Computed values

| Formula | Symmetry | System | Theory | Near-Fermi-level density of states (DOS, window half-width ≈ 0.4 eV) [states/eV per atom] |
|---|---|---|---|---|
| cubic PdBaP | P2_13, #198 | neutral P self-interstitial, supercell of 24 atoms | HSE06 | 0.328 |
| TiTaGe | I4/mmm | neutral Ti vacancy, 30-atom cell | PBEsol | 0.693 |